Pt-Ag compound Pt$_5$Ag$_4$ [I4/mmm] by r2SCAN meta-GGA => width of hyperbolic range 0.00 eV, mean interband ε2 from 800 to 2500 nm 58
Ca-Au-Ga compound CaAuGa$_3$ [Cmcm] by r2SCAN meta-GGA => width of hyperbolic range 0.00 eV, mean interband ε2 from 800 to 2500 nm 33
Ba-Mg-Zn compound Ba$_2$MgZn$_2$ [C2/c] by r2SCAN meta-GGA => width of hyperbolic range 0.00 eV, mean interband ε2 from 800 to 2500 nm 40
Ca-Pt-Ag compound Ca$_6$PtAg$_5$ [Cmmm] by r2SCAN meta-GGA => width of hyperbolic range 0.00 eV, mean interband ε2 from 800 to 2500 nm 9.9
Pd-Ga compound PdGa$_6$ [Cmcm] by r2SCAN meta-GGA => width of hyperbolic range 0.00 eV, mean interband ε2 from 800 to 2500 nm 78
Ir-Ag-Zn compound Ir$_2$AgZn$_9$ [P4/mmm] by r2SCAN meta-GGA => width of hyperbolic range 0.00 eV, mean interband ε2 from 800 to 2500 nm 50
Sr-Pd-Zn-Ga compound Sr$_2$PdZn$_4$Ga$_3$ [P$\bar{4}$m2] by r2SCAN meta-GGA => width of hyperbolic range 0.00 eV, mean interband ε2 from 800 to 2500 nm 38
Nb-Mo-Pt compound Nb$_5$Mo$_4$Pt [P4/mmm] by r2SCAN meta-GGA => width of hyperbolic range 0.00 eV, mean interband ε2 from 800 to 2500 nm 67
CuSi$_3$P$_4$ [Fmm2] by r2SCAN meta-GGA => width of hyperbolic range 0.92 eV, mean interband ε2 from 800 to 2500 nm 5.3
NiAl3 [Pnma] by r2SCAN meta-GGA => width of hyperbolic range 0.00 eV, mean interband ε2 from 800 to 2500 nm 41
Hf-Ni-Pt compound Hf$_2$Ni$_2$Pt [P4/mbm] by r2SCAN meta-GGA => width of hyperbolic range 0.00 eV, mean interband ε2 from 800 to 2500 nm 39
NaZn5 [P6/mmm] by r2SCAN meta-GGA => width of hyperbolic range 0.00 eV, mean interband ε2 from 800 to 2500 nm 50
Sr-Ni-Zn-Ga compound SrNiZn$_2$Ga [Imm2] by r2SCAN meta-GGA => width of hyperbolic range 0.00 eV, mean interband ε2 from 800 to 2500 nm 32
Ba-Ca-Pt compound BaCa$_3$Pt [I4mm] by r²SCAN+rVV10 => width of hyperbolic range 0.00 eV, mean interband ε2 from 800 to 2500 nm 36
Hf-Zr-Co compound HfZr$_2$Co$_2$ [P4/mbm] by r2SCAN meta-GGA => width of hyperbolic range 0.00 eV, mean interband ε2 from 800 to 2500 nm 50
SrSnBi [Cm] by r²SCAN+rVV10 => width of hyperbolic range 0.00 eV, mean interband ε2 from 800 to 2500 nm 39